Te_i^{0} in ZnCd6Se3Te4 (P1) (28-atom simulation cell, with respect to the elemental phases) was studied in MACE-MPA-0+D3(BJ) (machine-learned potential), where its defect formation enthalpy ΔHf equals 1.7 eV.